YAuS2 (P6_3/mmc, no. 194)
functional: r2SCAN
lattice thermal conductivity in its best direction at 300 K by the Boltzmann equation in r2SCAN: 4.87 W/(m K)
rise in the lattice thermal conductivity in r2SCAN at 300 K with one isotope of each element: 0.23 %